Simulation summary

Ca4Cu8SiGeAs6 (I-42m) by BEEF-vdW -> density of states within about 0.4 eV of the Fermi level 0.289 states/eV per atom, energy of mixing from Ca2Cu4GeAs3 and Ca2Cu4SiAs3 in the P-4m2 structure -1.156 meV/atom
AsNbO$_4$ (P2$_1$), neutral As self-interstitial, 24-atom cell by TASK -> net spin moment of the cell 1 μB, largest spin moment on one atom 0.415 μB
TaNbC (P3m1), neutral C vacancy, 27-atom cell, from the pure elements by r²SCAN -> formation energy 3.21 eV
MgLa₂MnC (#123), Ge dopant on a C site, 1 in 6 by r²SCAN -> density of states within about 0.4 eV of the Fermi level 0.682 states/eV per atom, spin polarisation near the Fermi level 2.53 %, net spin moment of the cell 13.48 μB, largest spin moment on one atom 3.216 μB
Cd5HgS4Se2 (P3m1), neutral Se interstitial, 36-atom cell, from the pure elements by HSE06 (remark: doubtful: it includes the strain energy of another functional's geometry) -> formation energy 1.55 eV
ordered Ga$_{0.25}$Al$_{0.75}$As (I-42m), neutral As monovacancy, 32-atom cell by HSE06 (remark: doubtful: the moment doesn't fit the electron count, so bands are partly filled on this k-mesh) -> calculated widest gap near the Fermi level 0.913 eV, calculated gap between filled and empty levels 0.000 eV, net spin moment of the cell 0.501 μB, largest spin moment on one atom 0.047 μB [expt.: undoped Ga0.25Al0.75As (alloy, F-43m): band gap = 2.0 eV (300 K, indirect, Schottky barrier photoresponse)]
Sc$_3$BPb (R-3m), Al substituting for Pb, 1 in 7 by HSE06 -> calculated gap between filled and empty levels 0.000 eV
In2TeSe (Cm), sheet, 4 layers by rVV10 -> calculated band gap 0.60 eV
Ca2Pd6As3 (P-62m) by SevenNet-0 (machine-learned potential) -> formation energy -0.70 eV/atom
Tl$_2$HgGeTe$_4$ (001) surface (I-42m), 10.5 Å film by r²SCAN+SOC (remark: doubtful: it includes the strain energy of another functional's geometry) -> surface energy 0.51 J/m2
Ru$_2$CoCu (P-6m2) by PET-OMat-S (machine-learned potential) -> elastic constant C44 79.60 GPa, Poisson's ratio (Hill average) 0.293, longitudinal speed of sound in a polycrystal 5.700 km/s, transverse speed of sound in a polycrystal 3.083 km/s, elastic Debye temperature 438.9 K
In$_6$P$_2$As$_3$Sb (P3m1), neutral In monovacancy (site 4 of 6), 36-atom cell by BEEF-vdW -> density of states within about 0.4 eV of the Fermi level 0.392 states/eV per atom
V$_5$RhSi$_2$ (P-4m2), neutral vanadium monovacancy (site 1 of 2), 32-atom cell by r²SCAN -> mean outward shift of the defect site's first shell of neighbours -0.004 Å, largest shift of a host atom 0.100 Å
FrLuSe2 (R-3m) by optB86b-vdW -> electron effective mass 0.43 m_e
Zr3PtNi2Zn3 (P31m), neutral Zr vacancy, 27-atom cell, from the pure elements by PET-OMat-S (machine-learned potential) -> formation energy 2.14 eV
Ir2Ga9 (Pc), Zn substituting for Ga (site 4 of 9), 1 in 36 by PBEsol -> density of states within about 0.4 eV of the Fermi level 0.229 states/eV per atom
Ti$_3$NbC$_2$N$_2$ (R3m) by PET-MAD-S 1.6 (machine-learned potential) -> elastic constant C44 180.3 GPa, Poisson's ratio (Hill average) 0.244, longitudinal speed of sound in a polycrystal 8.823 km/s, transverse speed of sound in a polycrystal 5.132 km/s, elastic Debye temperature 781.8 K
CaMnOS (Cmc2$_1$) by r²SCAN+rVV10 (remark: not the ground state; doubtful: it includes the strain energy of another functional's geometry) -> formation energy -2.22 eV/atom
La3Pt2Si4 (C2/m) by r²SCAN -> density of states within about 0.2 eV of the Fermi level 0.502 states/eV per atom
La$_2$SeF$_2$Cl$_2$ (R-3m) by LDA -> hole mass (harmonic mean over directions) 0.904 m_e
Ti$_4$WMn$_5$ (P4/mmm) by PBEsol -> formation energy -0.27 eV/atom
NbWS$_3$Se (P3m1), Sb substituting for S (site 2 of 6), 1 in 24 by r²SCAN+D3(BJ) (remark: doubtful: the cells may differ in a second way, such as a distortion that only some of them made, so their differences needn't come from the stated change) -> density of states within about 0.4 eV of the Fermi level 0.438 states/eV per atom
NaCaCrH6 (F-43m), Zn substituting for Cr, 1 in 4 by optB86b-vdW -> net spin moment of the cell 10 μB, largest spin moment on one atom 2.776 μB
MnFe$_2$Co$_3$ (Cmmm) by MEAM (force field) (remark: without LO-TO splitting) -> highest zone-center phonon 300 cm-1
Ca2LaN2 (R-3m), (11-20) surface, 7.4 Å film by r²SCAN+SOC -> surface energy 0.85 J/m2
InAsO4 (I41/amd), (110) surface, 9.7 Å film by GAM -> ionization potential 7.76 eV
Ag3CuAl3 (I4mm) by MACE-MPA-0 (machine-learned potential) (remark: doubtful: it relaxed to a cell whose proportions differ from the given one's by over 8%) -> volume 15.8 Å³/atom
LaRhPtAl$_2$ (100) surface (P4/nmm), 8.7 Å film by PET-MAD-S 1.6 (machine-learned potential) -> surface energy 1.49 J/m2
InCrS$_3$ (Cmc2$_1$), two-dimensional (2D) nanosheet, 1 layer by LDA -> ionization potential 6.17 eV
Ca2Ge3O8 (C2/m) by HSE06 -> formation energy -2.23 eV/atom
TaSn, (001) film, about 11 Å thick by rev-vdW-DF2 -> density of states within about 0.2 eV of the Fermi level 0.484 states/eV per atom
Sn$_2$SbSe$_4$ (Fdd2) by PET-OMAD-S (machine-learned potential) -> lowest optical phonon at the zone centre (negative if imaginary) 34.53 cm⁻¹